Computed values

Fe3 Si4 (C2/m) by r2SCAN+rVV10 => volume 13 Å³/atom
As1 Ca2 H1 (P4/nmm) by MACE-MPA-0 (machine-learned potential) => volume 20 Å³/atom
Br1 F1 Rb1 (Fmmm) by DFT-PBEsol => volume 26 Å³/atom
Ni5Pt3Sn8 (C2/m) by PET-OMat-S (machine-learned potential) => volume 19 Å³/atom
Au3 Pd4 (C2/m) by DFT-PBEsol => volume 16 Å³/atom
MgCdZnTe3 (Imm2) by PET-OMAD-S+D3(BJ) (machine-learned potential) => volume 31 Å³/atom
Co1 Cu2 (I4/mmm) by DFT-PBEsol => volume 11 Å³/atom
Au2 La1 Mg1 Zn2 (C2/m) by DFT-PBEsol => volume 20 Å³/atom